Computed values

compound & symmetry & system & functional & V/N [Å^3/atom] \\
\hline
WMoB & P3m1 & - & DFT (PBEsol) & 13 \\
BaCaSn$_{2}$O$_{6}$ & P4/mmm, #123 & - & DFT (PBEsol) & 14 \\
TaSbO$_{5}$ & I4mm, #107 & P = 10 GPa & PET-MAD-S 1.6 (machine-learned potential) & 17 \\
SnPb$_{3}$ & P3m1, #156 & - & DFT-LDA & 38 \\
ZrSSe & P3m1 & - & r2SCAN+rVV10 & 24 \\
Mg$_{3}$CdF$_{8}$ & Cmmm, #65 & +1.5% strain applied along the [100] axis & PET-OMAD-S (machine-learned potential) & 12 \\
Cu$_{2}$ScAl$_{3}$O$_{8}$ & R$\bar{3}$m, #166 & - & DFT (PBEsol) & 10 \\
ScGaN$_{2}$ & C2/m, #12 & - & DFT (PBEsol) & 10 \\
CuZnAsF & P3m1, #156 & P = 6 GPa & DFT (PBEsol) & 15 \\
In$_{3}$GaN$_{4}$ & Pm, #6 & (001) in-plane biaxial strain of +1.5% & GFN1-xTB (tight binding) & 16 \\
SiGeO4 & Cmmm & -2.25% biaxial strain in the (001) plane & rigid-ion Morse (force field) & 9 \\
KLaSn$_{2}$O$_{6}$ & P4/mmm, #123 & P = 5 GPa & MACE-MPA-0 (machine-learned potential) & 13 \\
Sc2Ag5Al & R-3m & - & DFT (PBE) & 18 \\
IrNi$_{3}$SiGe$_{3}$ & Pm, #6 & - & r2SCAN meta-GGA & 14 \\
FeNi5 & P-3m1 & -2.4% uniaxial strain along [0001] & DFT (PBE) & 11 \\
Ti$_{3}$Al$_{3}$C$_{5}$ & P6$_{3}$/mmc, #194 & P = 5 GPa & PET-OMAD-S (machine-learned potential) & 10 \\